Computed values

Compound & Space group & Case & Method & Electron work function [eV] \\
\hline
Hf5N4 & R-3m & (10-11) face, 11.0 Å film & TM & 3.9 \\
SnPd2Ti & I4/mmm & (100) face, 8.5 Å film & rev-vdW-DF2 & 4.4 \\